DFT results

TiAgCu (I4mm), on the lattice of ZrAgCu / SevenNet-l3i5 (machine-learned potential) / lowest zone-center optical phonon frequency (negative if imaginary) 114.7 cm^-1
Zr4Nb3 (I4/mmm) / HSE06 / lowest zone-center optical phonon frequency (negative if imaginary) 48.30 cm^-1
Sn2PbSi5 (P-42m), on the lattice of Sn2GeSi5 / SevenNet-0 (machine-learned potential) / lowest zone-center optical phonon frequency (negative if imaginary) 41.68 cm^-1
GaTaO4 (F-43m) / r2SCAN / lowest zone-center optical phonon frequency (negative if imaginary) 18.62 cm^-1 / mean clamped-ion dielectric constant 2.248 / long-wavelength refractive index n∞ averaged over polarisation directions 1.499 / linear birefringence (e-ray index minus o-ray index) 0.000
Heusler CeAg2In / r2SCAN / lowest zone-center optical phonon frequency (negative if imaginary) 83.56 cm^-1
Sr2RuGaN (P4/mmm) / SevenNet-l3i5 (machine-learned potential) / lowest zone-center optical phonon frequency (negative if imaginary) -762.0 cm^-1
TiTaW2 (F-43m) / PET-OMat-S (machine-learned potential) / lowest zone-center optical phonon frequency (negative if imaginary) 126.3 cm^-1
In2GaAlSb4 (P3m1) / PBEsol / lowest zone-center optical phonon frequency (negative if imaginary) 27.85 cm^-1
YScGe2O7 (C2) / r2SCAN / lowest zone-center optical phonon frequency (negative if imaginary) 91.56 cm^-1
BeCd2ZnTe4 (R3m) / r2SCAN / lowest zone-center optical phonon frequency (negative if imaginary) 27.03 cm^-1 / mean clamped-ion dielectric constant 7.488 / long-wavelength refractive index n∞ averaged over polarisation directions 2.736
ScNiGe (P63mc) / PET-OMat-S (machine-learned potential) / lowest zone-center optical phonon frequency (negative if imaginary) 86.57 cm^-1
V4NiGaC2 (P-6m2) / PBEsol / lowest zone-center optical phonon frequency (negative if imaginary) 92.57 cm^-1 / phonon-induced electrical resistivity parallel to the basal plane at 300 K 35.05 micro-ohm cm / phonon-induced electrical resistivity in the c direction at 300 K 100.2 micro-ohm cm / λ 0.321 / electron MFP at 300 K 4.025 nm